DFT results

crystal	space group	method	result
cubic LiLuNiSn	F-43m, no. 216	PBEsol+DMFT	largest lasting moment of a d shell in the paramagnet 0.004 μB; largest instantaneous moment of a d shell 0.982 μB
rhombohedral TiAu3	R-3m, no. 166	PBEsol+DMFT	largest lasting moment of a d shell in the paramagnet 1.296 μB; largest instantaneous moment of a d shell 1.946 μB; mass enhancement of the quasiparticles 2.050
AlB2-type NbB2	P6/mmm, no. 191	PBEsol+DMFT	largest lasting moment of a d shell in the paramagnet 0.000 μB; largest instantaneous moment of a d shell 1.677 μB; mass enhancement of the quasiparticles 1.064
CdNi2Si2	I4/mmm	PBEsol+DMFT	largest lasting moment of a d shell in the paramagnet 0.037 μB; largest instantaneous moment of a d shell 0.952 μB; mass enhancement of the quasiparticles 1.117